First-principles data

We ran r²SCAN+rVV10 on NaAgSc6I12 in R-3 and found that its formation energy from the elements is -1.22 eV/atom.
When tetragonal CaLiPO₄ in I-4 is calculated with r²SCAN, the formation energy from the elements is -2.89 eV/atom.